| compound | theory | result |
|---|---|---|
| Σ = 3 (111) boundary in molybdenum with carbon occupying interstice 3 (2-fold cell) | r²SCAN (our DFT code, on a learned potential's structure, mesh ang: 32) | segregation energy per defect -1.00 eV; E<sub>GB</sub> 1.62 J m-2 |
| +1%-strained Pd/Ir/Rh(111) surface (one Pd layer) with adsorbed oxygen | RPA (VASP, free layers: 2, k points: 12, layers: 4) | adsorption energy of oxygen at a coverage of 1/4 ML -1.10 eV |
| P for Si in plane 3 (site 3, with 4 Si as neighbours) at a contact of amorphous Co0.50Si0.50 on Si, sample 2 | a tunnelling model on HSE06 with spin–orbit coupling | common logarithm of the specific contact resistance ρ<sub>c</sub> in Ω·cm² -9.31 |
| O* on the Ir(111)-supported Re monolayer | the mean of r²SCAN and BEEF-vdW | oxygen adsorption energy for the coverage step from 1/2 to 1 ML -2.98 eV; ΔE for exchanging the top two layers in the presence of oxygen 0.35 eV atom⁻¹ |